Calculated properties

We ran r2SCAN on r2SCAN+rVV10 geometries on a C atom (in C8H8O2Ru; bonded to H, 2 C and Ru; one of 4 alike) of reacted tricarbonyl(1,3-cyclohexadiene)ruthenium (split into C8H8O2Ru (on Cu) and CO (on Cu)) on clean Cu(111) surface (surface concentration Γ = 1.14 nm⁻²) (remark: other products may be lower) and found that its Bader charge of C (ground state) is -0.14 e, its Bader charge of C (with the core hole, counting its charge) is -1.17 e, its adsorbate's gain of Bader electrons with the core hole (which overstates the charge transfer) is 0.73 and its range of the initial-state C 1s shifts over the like atoms (highest less lowest) is 0.29 eV. When a C atom (in C4H10AlO; bonded to 3 H and C; one of 2 alike) of reacted AlMe2(OiPr) (split into C4H10AlO (on Co and Si) and CH3 (on Si)) on pristine CoSi2(111) terminated by a complete Si–Co–Si triple layer (surface concentration Γ = 0.91 nm⁻²) is calculated with r2SCAN on r2SCAN+rVV10 geometries (remark: other products may be lower), the Bader charge of C (ground state) is 0.04 e.